Simulation summary

We ran r2SCAN+D3(BJ) on C30H12S4 in P-1 (remark: doubtful) and found that its electron band mass is 2.14 mₑ.